DFT results

NiCu2 (P-3m1, #164) by DFT (PBEsol) → modulus of rigidity (G) 76 GPa, Young modulus 201 GPa
Bi6MoO12 (R-3, #148) by DFT (r2SCAN) → self-trapped hole (STH) level above E_v 1.15 eV, hole self-trapping energy 0.31 eV
Mg2TeSe(11-20) surface (R3m, #160) by r²SCAN+rVV10 → E_vac − E_VBM 6.0 eV
Ti3TaAl2C2 (P3m1, #156) by r²SCAN+rVV10 → enthalpy of formation -0.8 eV atom⁻¹
L12 Pt3Zn (Pm-3m), pH: 0 by RPBE → electrosorption potential of H in RPBE 0.18 V, RPBE-calculated H* electrosorption valency 1, RPBE adsorption potential U_ads of OH 0.93 V, electrosorption valency γ(OH) from DFT-RPBE -1
Cs3ErTe3 (C2/m, #12) by r²SCAN, harmonic → frequency of the lowest-lying optic mode at the Brillouin-zone centre (r²SCAN, imaginary taken as negative) 22 cm^-1, frequency of the top phonon branch at Γ at the r2SCAN level, ignoring LO-TO splitting 171 cm^-1, lowest wavenumber of the cell-doubling phonons calculated with r2SCAN (negative if imaginary) 9 cm^-1, frequency of the most unstable phonon mode from r2SCAN (negative, or 0 if all modes are stable) 0 cm^-1, r²SCAN maximum phonon frequency ω_max 180 cm^-1, centre of gravity of the r²SCAN vibrational density of states 67 cm^-1
Mg3Nb6O11 (P-3m1, #164) by DFT (r2SCAN) → bulk modulus 197 GPa
Sc11Ir4 (Fm-3m) by DFT (r2SCAN) → modulus of rigidity (G) 36 GPa, Young modulus 97 GPa
Ti7Sn3O20(100) surface (Cmmm, #65) by HSE06, as a correction to r²SCAN → HSE06 ionization potential 8.26 eV, electron affinity χ calculated with HSE06 4.96 eV
Ga2Si2O7(100) surface (P21/c, #14) by r²SCAN+rVV10 → electron affinity at the semilocal level 4.43 eV, IE (semilocal DFT) 9.05 eV
Ca7Sn4VSe16 (C2/m, #12) by HSEsol → net magnetization 0.0 μ_B/atom
ErAgSb2(102) surface (P4/nmm, #129) by DFT (r2SCAN) (remark: on (102), nearest to Er and Sb) → r2SCAN activation energy for H2 dissociation from the gas phase 0.54 eV, r²SCAN barrier height ΔE‡ for dissociating adsorbed H2 0.73 eV, r2SCAN TS energy for H2 dissociation relative to the gas-phase molecule and clean surface 0.54 eV, r2SCAN energy of H2 fragments coadsorbed on neighboring sites 0.31 eV
KPt6TlB2(10-11) surface (P6/mmm, #191) by r²SCAN+rVV10 → surface energy σ 1.3 J m⁻²
OsCu72Si23 (P-6m2, #187) by DFT (r2SCAN) → net magnetization 0.0 μ_B/atom
Ta2SiC (P63/mmc) by DFT (r2SCAN) → ρ_calc 12.17 g cm⁻³, decomposition energy ΔE_d (compound minus competing phases) 67 meV/atom, cohesive energy 7.58 eV atom⁻¹, electronic DOS g(E_F) 0.28 per eV per atom
MgAlSi (Pnma, #62) by DFT (r2SCAN) → ρ_calc 2.51 g cm⁻³, decomposition energy ΔE_d (compound minus competing phases) 77 meV/atom, cohesive energy 3.35 eV atom⁻¹, electronic DOS g(E_F) 0.24 per eV per atom
La2Ni2Zn (Immm) by DFT (PBEsol) → net magnetization 0.0 μ_B/atom
ThFe2SiC (Cmcm, #63), spin polarization neglected by r²SCAN+rVV10 → enthalpy of formation -0.3 eV atom⁻¹
Cu15Zn4In(115) surface (P4/mmm, #123) by DFT (r2SCAN) → surface energy σ 1.3 J m⁻²
Zn2Pb2SbP3 (C2, #5) by r²SCAN+rVV10 → ρ_calc 6.17 g cm⁻³, decomposition energy ΔE_d (compound minus competing phases) 183 meV/atom, cohesive energy 2.89 eV atom⁻¹, electronic DOS g(E_F) 0.01 per eV per atom
CsPaO3 (Pm-3m, #221) by r²SCAN+rVV10 → mean atomic volume 17 Å3/atom
HfRhSi(201) surface (Pnma, #62) by DFT (r2SCAN) → workfunction 4.1 eV
Er2Ge2O7 (Fd-3m) by derived from a search for surface states (r²SCAN) (remark: may differ on a face or cut of like energy; a learned potential puts a cut that couldn't be used 0.39 J/m² lower; 4f levels left out) → semi-local surface gap normalised to the bulk value, E_g,surf/E_g,bulk 69 %
rock-salt SrSe (Fm-3m) by hybrid DFT (HSE06) → calculated direct gap E_g^dir 3.74 eV, calculated E_g (with SOC) 2.95 eV, ρ_calc 4.48 g cm⁻³, decomposition energy ΔE_d (compound minus competing phases) -485 meV/atom [experimental value: smallest direct gap 4.47 eV (NaCl type, single crystal, 2 K, direct gap at X point), band gap 3.81 eV (NaCl type, single crystal, 2 K, indirect, X conduction band to Γ valence band), density 4.54 g/cm³]